According to r2SCAN, Mo2FeNi3 (P63/mmc) has a unscreened plasma energy of free electrons of 3.27 eV, a least unscreened plasma energy over polarisations of 2.57 eV, a lowest plasmon of 9.31 eV, a plasmonic quality −ε1/ε2 at 633 nm of 0.12, a sunlight absorbed by an opaque piece of 35 % and a daylight through a 10 nm film of 11 %. At the r2SCAN level, La3Al11 (Immm) shows a unscreened plasma energy of free electrons of 3.59 eV, a least unscreened plasma energy over polarisations of 3.41 eV, a lowest plasmon of 13.76 eV, a plasmonic quality −ε1/ε2 at 633 nm of 0.27, a sunlight absorbed by an opaque piece of 33 % and a daylight through a 10 nm film of 16 %. At the r2SCAN level, ZrTaCu2Ge4 (P4mm) shows a unscreened plasma energy of free electrons of 3.40 eV, a least unscreened plasma energy over polarisations of 1.85 eV, a lowest plasmon of 18.36 eV, a sunlight absorbed by an opaque piece of 43 %, a daylight through a 10 nm film of 18 % and a width of hyperbolic range of 0.11 eV. At the r2SCAN level, Hf2TaC2 (C2/c) shows a unscreened plasma energy of free electrons of 3.89 eV, a least unscreened plasma energy over polarisations of 3.20 eV, a lowest plasmon of 21.41 eV, a sunlight absorbed by an opaque piece of 50 %, a daylight through a 10 nm film of 33 % and a width of hyperbolic range of 0.00 eV. According to r2SCAN, Zr2Nb3W (R-3m) has a unscreened plasma energy of free electrons of 4.61 eV, a least unscreened plasma energy over polarisations of 4.46 eV, a lowest plasmon of 10.24 eV, a sunlight absorbed by an opaque piece of 36 %, a daylight through a 10 nm film of 12 % and a width of hyperbolic range of 0.00 eV. At the r2SCAN level, SrZn2InSn (I4mm) shows a unscreened plasma energy of free electrons of 4.67 eV, a least unscreened plasma energy over polarisations of 3.13 eV, a lowest plasmon of 11.54 eV, a sunlight absorbed by an opaque piece of 43 %, a daylight through a 10 nm film of 18 % and a width of hyperbolic range of 0.22 eV. According to r2SCAN, Zr2ZnN (P63/mmc) has a unscreened plasma energy of free electrons of 3.81 eV, a least unscreened plasma energy over polarisations of 2.80 eV, a lowest plasmon of 15.10 eV, a plasmonic quality −ε1/ε2 at 633 nm of 0.05, a sunlight absorbed by an opaque piece of 45 % and a daylight through a 10 nm film of 27 %. At the r2SCAN level, TaNbCu2Al2 (Amm2) shows a unscreened plasma energy of free electrons of 2.33 eV, a least unscreened plasma energy over polarisations of 1.95 eV, a lowest plasmon of 18.23 eV, a plasmonic quality −ε1/ε2 at 633 nm of 0.15, a sunlight absorbed by an opaque piece of 40 % and a daylight through a 10 nm film of 23 %.